solid Ni(C6H14PSe2)2 (C6H14PSe2 has SMILES CC(C)P(=[Se])([Se-])C(C)C), molecular crystal, space group P21/c, 2 formula units per primitive cell by r2SCAN-D4//rev-vdW-DF2 (remark: the same calculation in rev-vdW-DF2 missed its lab check on differences between like compounds; melting and decomposition are ignored; this method overstates metal-organics' vapor pressures, on average over tenfold; a very soft mode may overstate the entropy and pressure) → log10 vapour pressure (Pa) at 25 °C -7.4, log10 vapour pressure (Pa) at 200 °C 2.3, log10 vapour pressure (Pa) at 250 °C 3.9, log10 vapour pressure (Pa) at 300 °C 5.2, sublimation temperature at 1 Torr vapor pressure 467 K
crystalline Cr(C₆H₆)(CO)₃, molecular crystal, space group P21/m, 2 formula units per primitive cell by r2SCAN+rVV10//rev-vdW-DF2 (remark: the same calculation in rev-vdW-DF2 missed its lab check on differences between like compounds; melting and decomposition are ignored) → log10 vapour pressure (Pa) at 25 °C -3.0, log10 vapour pressure (Pa) at 50 °C -1.6, log10 vapour pressure (Pa) at 100 °C 0.6, log10 vapour pressure (Pa) at 150 °C 2.3, sublimation temperature at 1 Torr vapor pressure 418 K